DFT results

compound, case, method, remark, result
SiN(C(CH₃)(NCH₃))(CH₃)(ads) on Cu(111), -, optB88-vdW//rev-vdW-DF2, the same calculation in rev-vdW-DF2 missed its lab check, "formation energy with CH₄(g), NH₃(g), SiH₄(g) and H₂(g) as reference species 3.53 eV"
H interstitial near the interfaces of HfO₂ on SiO₂ on Si(001), "1.6 Å into the amorphous SiO2 from interface 1, the upper (001) face of Si against SiO2, bonded to 1 Si at charge +1, bonded to 1 Si at charge -1, Fermi level at the VBM of Si, against H2 molecules", HSE06, one site in one model; probably a metastable form; not converged with the cell's size; not checked against measurements, formation energy of the +1 charge state 0.86 eV
SiF₂N(CH₃)₂ adsorbed on the Si-terminated NiSi₂(111) surface, -, r2SCAN+rVV10//rev-vdW-DF2, the same calculation in rev-vdW-DF2 missed its lab check, "E_f vs. CH₄(g), NH₃(g), SiH₄(g), HF(g) and H₂(g) -2.10 eV"
oxygen vacancy in amorphous In–Ga–Zn–O (In:Ga:Zn = 1:2:1), "mean over 4 sites with 1 In + 2 Ga + 1 Zn around the O site, Fermi level at the conduction band minimum, against ½O2", HSE06, a learned potential made the glass; not checked against measurements, energy required to form the defect in charge state 0 3.56 eV
SiHN(C(CH₃)(NCH₃))(CH₃)(ads) on Rh(111), -, optB88-vdW//rev-vdW-DF2, "the same calculation in rev-vdW-DF2 missed its lab check; some starts fell apart, so it may be short-lived", "formation energy with CH₄(g), NH₃(g), SiH₄(g) and H₂(g) as reference species 1.21 eV"
CH₂C(C)CH on Ru(10-11), -, RPBE//rev-vdW-DF2, the same calculation in rev-vdW-DF2 missed its lab check, "E_f (vs. CH₄(g), H₂(g)) 4.76 eV"
interstitial fluorine in amorphous indium gallium zinc oxide (In:Ga:Zn = 1:1:4), "site occupied as fluoride at defect charge -1, F bound 1.92 Å from Zn and 2.11 Å from In, electron chemical potential at the CBM, ½F₂ reference state", r2SCAN, a learned potential made the glass; not checked against measurements; one site in one model, energy required to form the defect in charge state -1 -2.97 eV
"HCO* on Cl-precovered Mo(110), 8.9 Cl nm⁻²", cell cross-section 1.12 nm^2, r2SCAN+rVV10//rev-vdW-DF2, the same calculation in rev-vdW-DF2 missed its lab check on clean surfaces, "ΔEf (vs. CH₄(g), H₂O(g), H₂(g)) 1.75 eV; E_ads − E_ads(clean surface), positive if weaker 1.50 eV"
N on O's site in amorphous In-Ga-Zn oxide (In:Ga:Zn = 3:1:1), "at an O site originally bonded to In at 2.03 Å, In at 2.06 Å, In at 2.09 Å, Fermi level at the conduction band minimum, against ½N2 and ½O2", DD-PBE0, "a learned potential made the glass; not checked against measurements, and a related check on crystals missed; one site in one model", energy required to form the defect in charge state +1 5.21 eV; energy required to form the defect in charge state -1 4.18 eV
Co(0001) with adsorbed cyclo-CH₂CH₂CHCHCH, -, optB88-vdW//rev-vdW-DF2, the same calculation in rev-vdW-DF2 missed its lab check, "E_f (vs. CH₄(g), H₂(g)) 4.20 eV"
Ir(C2H4)2Cp adsorbed on Ir(211) precovered with 5.5 H per nm², cell cross-section 1.82 nm^2, rev-vdW-DF2, this method missed its lab check on clean surfaces, "formation energy (against Ir(C2H4)2Cp(g)) -2.73 eV; E_ads − E_ads(clean surface), positive if weaker 0.95 eV"
CH₂CCHCHCHCHCC on the Si-terminated PtSi(011) surface (axes b < a < c), -, RPBE//rev-vdW-DF2, the same calculation in rev-vdW-DF2 missed its lab check, "E_f (vs. CH₄(g), H₂(g)) 11.46 eV"
MoH2(cyclo[CCHCHCHCH])Cp adsorbed on Si-terminated Mo3Si(110), -, rev-vdW-DF2, this method missed its lab check, "formation energy, ΔE_form, using solid Mo, CH₄ gas and H₂ gas as references 9.36 eV"
Ti(CH3)I3 adsorbed on Al-terminated Al3Ti(110), -, rev-vdW-DF2, this method missed its lab check, "ΔEf [Ti(s), CH₄(g), HI(g), H₂(g) reference] -5.02 eV"
CN adsorbed on the Si-terminated CoSi₂(111) surface precovered with 16.1 Si atoms/nm², cell cross-section 1.12 nm^2, rev-vdW-DF2, this method missed its lab check on clean surfaces, "ΔEf (vs. CH₄(g), NH₃(g), H₂(g)) 2.57 eV; E_ads − E_ads(clean surface), positive if weaker 0.06 eV"
Ru(C₂H₅)Cl₃ adsorbed on the Al-terminated RuAl(100) surface, -, rev-vdW-DF2, this method missed its lab check, "ΔEf [Ru(s), CH₄(g), HCl(g), H₂(g) reference] -2.86 eV"
substitutional N at the O site in amorphous InGaZnO₄, "Fermi energy at the conduction band edge, ½N₂ and ½O₂ reference states, O site formerly bound to Ga (1.89 Å), Zn (1.95 Å), In (2.12 Å)", HSE06 (relaxed in HSE06), "a learned potential made the glass; not checked against measurements, and a related check on crystals missed; one site in one model; includes a lasting rearrangement of the glass", energy required to form the defect in charge state +1 5.70 eV
Al/Co-terminated CoAl(110) with adsorbed Al(CH₃)Cl, -, RPBE//rev-vdW-DF2, the same calculation in rev-vdW-DF2 missed its lab check, "ΔEf [Al(s), CH₄(g), HCl(g), H₂(g) reference] -1.46 eV"
substitutional nitrogen impurity (N_O) in an amorphous oxide of Ga and Zn in the atomic ratio 1:5, "site: O, original bonds: Zn 1.90/1.95/1.99/2.06 Å, Fermi level: CBM, reference states: ½N₂ and ½O₂", r2SCAN, "a learned potential made the glass; not checked against measurements, and a related check on crystals missed; a single hole may be bound too weakly; one site in one model", energy required to form the defect in charge state 0 4.39 eV
interstitial chlorine in amorphous indium gallium zinc oxide (In:Ga:Zn = 2:3:1), "at a site where it rests at charge -1 as a chloride ion, with Cl bonded to In at 2.45 Å, Ga at 2.68 Å, In at 2.89 Å, Fermi level at the conduction band minimum, against ½Cl2", HSE06, a learned potential made the glass; not checked against measurements; one site in one model; includes a lasting rearrangement of the glass, energy required to form the defect in charge state -1 -0.18 eV
O interstitial in an amorphous In-Zn mixed oxide (In:Zn = 1:1 by moles of metal), "at a site where it rests at charge 0 as a peroxide ion, with O bonded to Zn at 2.01 Å, Zn at 2.09 Å, In at 2.22 Å, and O bonded to In at 2.15 Å, In at 2.46 Å, Fermi level at the conduction band minimum, against ½O2", r2SCAN, "a learned potential made the glass; not checked against measurements, and a related check on crystals missed; one site in one model", energy required to form the defect in charge state 0 0.73 eV; energy required to form the defect in charge state -2 -0.55 eV
V_OH defect (one H inside an O vacancy) in amorphous In₂O₃, "averaged over sites, EF = CBM, ½O₂ and ½H₂ references", DD-PBE0, a learned potential made the glass; not checked against measurements, energy required to form the defect in charge state +1 2.68 eV
peroxide defect formed by hole self-trapping (charge state +2) in a-Ga₂O₃, "on atoms within a few Å of an O site at the top of the valence band, originally bonded to Ga at 1.84 Å, Ga at 1.90 Å, Fermi level at the conduction band minimum, against the perfect film", HISS, "a learned potential made the glass; not checked against measurements, and a related check on crystals missed; one site in one model; includes a lasting rearrangement of the glass", energy required to form the defect in charge state +2 5.72 eV
N_O in amorphous In-Ga-Zn-O (In:Ga:Zn = 3:2:1), "on O site, pre-defect bond distances to Ga/In/In = 1.84/2.08/2.11 Å, EC − EF = 0, w.r.t. ½N₂ and ½O₂", HSE06 (relaxed in HSE06), "a learned potential made the glass; not checked against measurements, and a related check on crystals missed; one site in one model", energy required to form the defect in charge state +1 5.15 eV; energy required to form the defect in charge state 0 4.61 eV; energy required to form the defect in charge state -1 4.36 eV